Simulation summary

AlB2-type HfB2, biaxially strained by +0.75% in the (10-10) plane by HSE06 => computed energy band gap 0.00 eV; vs expt.: unstrained HfB2 (P6/mmm): band gap 0 eV (a metal, no gap)
Ir2AgZn4 [Cmmm] by r2SCAN => DOS within ~0.2 eV of EF 0.245 states/eV per atom